Calculated properties

the gas-phase electron-impact dissociative ionization e + WOF → WF⁺ + O + 2e was studied in B2GP-PLYP-D3(BJ)//ωB97X-D3(BJ) (remark: not checked against measurements), where its thermodynamic energy threshold E_thr at 0 K equals 15.89 eV.
Within CCSD(T)//ωB97X-D3(BJ), the reaction MoO2ClI(g) + e⁻ → MoO2Cl⁻(g) + I(g) (remark: not checked against measurements; some of this molecule's thresholds have a large triples correction; a ground state's spin is unsure) is found to have a thermodynamic energy threshold E_thr at 0 K of 0.44 eV.
the gas-phase dissociative ionization e⁻ + AcOMe → CH3OC(O)CH2⁺ (rearranged) + H + 2 e⁻ (parent molecule: methyl acetate) was studied in B2GP-PLYP-D3(BJ)//ωB97X-D3(BJ) (remark: this method's mean absolute error is over its lab check's limit), where its thermodynamic energy threshold E_thr at 0 K equals 12.56 eV.
ion-pair dissociation of gaseous SO into S⁺ and O⁻ by electron impact was studied in r2SCAN-D4//ωB97X-D3(BJ) (remark: not checked against measurements), where its thermodynamic energy threshold E_thr at 0 K equals 14.53 eV.
Within ωB97M-V//ωB97X-D3(BJ), the fragmentation of gaseous AlCl2(SH) into AlCl2 and SH⁻ upon electron capture (remark: not checked against measurements) is found to have a thermodynamic energy threshold E_thr at 0 K of 1.78 eV.
Within r2SCAN-D4//ωB97X-D3(BJ), the gas-phase ion-pair formation e⁻ + Ru(allyl)(cod) → Ru(allyl)⁻ + cod⁺ + e⁻ (cod: 1,5-cyclooctadiene) (remark: not checked against measurements; a ground state's spin is unsure; lacks the spin-orbit correction) is found to have a thermodynamic energy threshold E_thr at 0 K of 11.14 eV.
Within B2GP-PLYP-D3(BJ)//ωB97X-D3(BJ), the gas-phase dissociative ionization e⁻ + ZrCl4(NMe3) → ZrCl4⁺ + NMe3 + 2 e⁻ (remark: not checked against measurements) is found to have a thermodynamic energy threshold E_thr at 0 K of 12.43 eV.
the gas-phase dissociative ionization e⁻ + SnH2F → SnHF + H⁺ + 2 e⁻ was studied in r2SCAN-D4//ωB97X-D3(BJ) (remark: not checked against measurements), where its thermodynamic energy threshold E_thr at 0 K equals 15.25 eV.
Within PBE0-D3(BJ)//ωB97X-D3(BJ), the loss of F⁻ from CF3Cl on gas-phase electron attachment to leave neutral CF2Cl (remark: not checked against measurements) is found to have a thermodynamic energy threshold E_thr at 0 K of 1.87 eV.
Within PBE0-D3(BJ)//ωB97X-D3(BJ), the ionizing electron collision that splits a free NbBr molecule to give Br + Nb⁺ + 2e (remark: not checked against measurements; includes a large, rough spin-orbit shift; an atom's spin-orbit lowering may be too small) is found to have a thermodynamic energy threshold E_thr at 0 K of 10.73 eV.
the electron-capture-induced dissociation of vapor-phase B(PH3) into PH3 and B⁻ was studied in B2GP-PLYP-D3(BJ)//ωB97X-D3(BJ) (remark: not checked against measurements; a ground state's spin is unsure), where its thermodynamic energy threshold E_thr at 0 K equals 0.18 eV.
the gas-phase dissociative electron attachment e⁻ + GeMe2(OMe)2 → GeMe(OMe)2 + CH3⁻ was studied in PBE0-D3(BJ)//ωB97X-D3(BJ) (remark: not checked against measurements), where its thermodynamic energy threshold E_thr at 0 K equals 3.41 eV.